Within r²SCAN+rVV10, tetragonal zirconia-structured HfO$_{2}$(101) with a W(110) overlayer (remark: this method failed a lab check: a work of adhesion's change between two substrates) is found to have an ideal work of separation (W$_{sep}$) of 1.86 J m-2, an adhesion work (no more than twice the surface energy of the metal) of 1.86 J m-2 and a contact angle of 122 degrees.